## AuCoRh$_6$ [P4/mmm]
PBEsol+DMFT results
remark: not the ground state
largest local d moment surviving at long times in the paramagnet: 1.195 μ_B
largest instantaneous d-electron local moment: 1.833 μ_B
mass enhancement m*/m: 1.619

## C$_8$H$_8$OS$_2$ [P$\bar{1}$], +0.5% (001) biaxial strain
r2SCAN+D3(BJ)-ATM results
calculated band gap E$_g$: 2.2 eV

## stannite Cu$_2$GeHgS$_4$ [I$\bar{4}$2m], +2% uniaxial deformation along [100]
HSE06 results
calculated E$_g$^dir: 1.113 eV
E$_{strained}$ − E$_{unstrained}$: 1.318 meV atom⁻¹
stress along the uniaxial loading direction (positive for tension): 1.065 GPa
experiment: unstrained Cu2GeHgS4 (high-temperature orthorhombic, Pmn21): band gap = 1.6 eV

## C$_{20}$H$_{10}$N$_2$ [P$\bar{1}$], P = 6 GPa
rVV10 results
remark: doubtful: the cell isn't fully relaxed
lowest zone-center optical phonon frequency (negative if imaginary): 65.95 cm^-1

## ClH$_3$K$_2$Pd [Amm2]
DD-r2SCANH results
calculated E$_g$^dir: 5.058 eV
median of the energy distribution of optical transitions: 10.58 eV

## WS2 [P-6m2]
GFN1-xTB (tight binding) results
remark: doubtful: it relaxed to a cell whose proportions differ from the given one's by over 8%
m$_e$*: 0.60 m_0

## Li3NbS2Se2 [Cc]
AM05 results
remark: doubtful: it includes the strain energy of another functional's geometry
enthalpy of formation: -1.0 eV atom⁻¹

## Cu$_4$Pd [C2/m]
PBEsol results
electronic density of states near the Fermi level (within about 0.2 eV): 0.325 states/eV per atom

## MoReTe4 [Pmmn]
vdW-DF-cx results
electronic density of states near the Fermi level (within about 0.4 eV): 0.391 states/eV per atom

## chalcopyrite CuInTe$_2$, -0.75% uniaxial deformation along [001]
r2SCAN results
E$_{strained}$ − E$_{unstrained}$: 0.209 meV atom⁻¹
stress along the uniaxial loading direction (positive for tension): -0.280 GPa

## C2H5F6N2Bi [P21/c]
PET-MAD-S 1.6+D3(BJ) (machine-learned potential) results
VRH shear modulus G: 9.21 GPa
VRH Young's modulus: 23.02 GPa
ν$_{VRH}$: 0.249

## CaAl2Te4 [I422], +2% biaxial strain in the (110) plane
r2SCAN results
calculated band gap E$_g$: 1.7 eV